{"formula": "C at the Σ3 (112)[1-10] symmetric tilt grain boundary of bcc Ta", "case": "1 solute atom per 0.80 nm²", "xc": "r2SCAN", "remark": "not checked against measurements; the host has moments that may be an artifact", "energy to move an interstitial solute from bulk Ta to the free surface, solute as found on cleavage (negative if bound) [eV]": -0.03}